PdNi2Te4 (Fd-3m, cubic) by DFT-r2SCAN => plasma frequency 3.63 eV, rms Fermi velocity 4.73 ×10⁵ m/s, resistivity times mean free path 19.8 ×10⁻¹⁶ Ω m², spin polarisation of current 13 %
Zr6RhTe2 (P-62m) by DFT-r2SCAN => plasma frequency 3.18 eV, rms Fermi velocity 3.70 ×10⁵ m/s, resistivity times mean free path 18.8 ×10⁻¹⁶ Ω m², lowest plasma frequency 1.77 eV, highest plasma frequency 4.90 eV, resistivity times mean free path along best axis 8.05 ×10⁻¹⁶ Ω m²
Al7Zn2 (P-31m, trigonal) by DFT-r2SCAN => plasma frequency 10.84 eV, rms Fermi velocity 14.3 ×10⁵ m/s, resistivity times mean free path 6.25 ×10⁻¹⁶ Ω m², lowest plasma frequency 10.74 eV, highest plasma frequency 10.89 eV, resistivity times mean free path along best axis 6.20 ×10⁻¹⁶ Ω m²
SnAlNi6 (P4/mmm, tetragonal) by DFT-r2SCAN => plasma frequency 2.41 eV, rms Fermi velocity 2.63 ×10⁵ m/s, resistivity times mean free path 25.5 ×10⁻¹⁶ Ω m², lowest plasma frequency 2.22 eV, highest plasma frequency 2.50 eV, resistivity times mean free path along best axis 22.3 ×10⁻¹⁶ Ω m²
CoTi6Se2 (P-62m, hexagonal) by DFT-r2SCAN => plasma frequency 2.90 eV, rms Fermi velocity 2.88 ×10⁵ m/s, resistivity times mean free path 17.3 ×10⁻¹⁶ Ω m², lowest plasma frequency 1.55 eV, highest plasma frequency 4.52 eV, resistivity times mean free path along best axis 7.19 ×10⁻¹⁶ Ω m²
Pb2Au (I4/mcm, tetragonal) by DFT-r2SCAN => plasma frequency 5.77 eV, rms Fermi velocity 9.91 ×10⁵ m/s, resistivity times mean free path 15.1 ×10⁻¹⁶ Ω m², lowest plasma frequency 5.42 eV, highest plasma frequency 5.93 eV, resistivity times mean free path along best axis 14.3 ×10⁻¹⁶ Ω m²
Al4HfSc5 (P4/mmm, tetragonal) by DFT-r2SCAN => plasma frequency 3.11 eV, rms Fermi velocity 3.45 ×10⁵ m/s, resistivity times mean free path 20.0 ×10⁻¹⁶ Ω m², lowest plasma frequency 1.54 eV, highest plasma frequency 3.65 eV, resistivity times mean free path along best axis 15.0 ×10⁻¹⁶ Ω m²
AlGa2Ni4Sc (R-3m, rhombohedral) by DFT-r2SCAN => plasma frequency 5.53 eV, rms Fermi velocity 5.65 ×10⁵ m/s, resistivity times mean free path 9.33 ×10⁻¹⁶ Ω m², lowest plasma frequency 5.16 eV, highest plasma frequency 5.70 eV, resistivity times mean free path along best axis 8.74 ×10⁻¹⁶ Ω m²
SnPtP (P2_1/c, monoclinic) by DFT-r2SCAN => plasma frequency 0.37 eV, rms Fermi velocity 2.31 ×10⁵ m/s, resistivity times mean free path 949 ×10⁻¹⁶ Ω m², lowest plasma frequency 0.27 eV, highest plasma frequency 0.48 eV, resistivity times mean free path along best axis 596 ×10⁻¹⁶ Ω m²
Ga8Cu (I4/mmm, tetragonal) by DFT-r2SCAN => plasma frequency 9.29 eV, rms Fermi velocity 13.5 ×10⁵ m/s, resistivity times mean free path 8.03 ×10⁻¹⁶ Ω m², lowest plasma frequency 9.17 eV, highest plasma frequency 9.53 eV, resistivity times mean free path along best axis 7.65 ×10⁻¹⁶ Ω m²
BiPd2As (R-3m, rhombohedral) by DFT-r2SCAN => plasma frequency 5.62 eV, rms Fermi velocity 7.53 ×10⁵ m/s, resistivity times mean free path 12.8 ×10⁻¹⁶ Ω m², lowest plasma frequency 5.24 eV, highest plasma frequency 5.80 eV, resistivity times mean free path along best axis 12.4 ×10⁻¹⁶ Ω m²
BaAg3 (R-3m) by DFT-r2SCAN => plasma frequency 4.41 eV, rms Fermi velocity 7.79 ×10⁵ m/s, resistivity times mean free path 21.0 ×10⁻¹⁶ Ω m², lowest plasma frequency 3.08 eV, highest plasma frequency 4.94 eV, resistivity times mean free path along best axis 17.8 ×10⁻¹⁶ Ω m²
Ti3GeN (Cmcm, orthorhombic) by DFT-r2SCAN => plasma frequency 3.25 eV, rms Fermi velocity 3.40 ×10⁵ m/s, resistivity times mean free path 16.6 ×10⁻¹⁶ Ω m², lowest plasma frequency 2.21 eV, highest plasma frequency 4.48 eV, resistivity times mean free path along best axis 9.31 ×10⁻¹⁶ Ω m²
Zn3Sr2Ba (P4/mmm, tetragonal) by DFT-r2SCAN => plasma frequency 4.43 eV, rms Fermi velocity 5.98 ×10⁵ m/s, resistivity times mean free path 16.0 ×10⁻¹⁶ Ω m², lowest plasma frequency 4.00 eV, highest plasma frequency 4.63 eV, resistivity times mean free path along best axis 14.3 ×10⁻¹⁶ Ω m²
ReSr2O3N (Cmcm, orthorhombic) by DFT-r2SCAN => plasma frequency 2.99 eV, rms Fermi velocity 4.16 ×10⁵ m/s, resistivity times mean free path 27.8 ×10⁻¹⁶ Ω m², lowest plasma frequency 0.73 eV, highest plasma frequency 4.44 eV, resistivity times mean free path along best axis 14.4 ×10⁻¹⁶ Ω m²
LaRuZn (P-62m) by DFT-r2SCAN => plasma frequency 2.70 eV, rms Fermi velocity 2.97 ×10⁵ m/s, resistivity times mean free path 21.7 ×10⁻¹⁶ Ω m², lowest plasma frequency 2.17 eV, highest plasma frequency 3.54 eV, resistivity times mean free path along best axis 13.6 ×10⁻¹⁶ Ω m²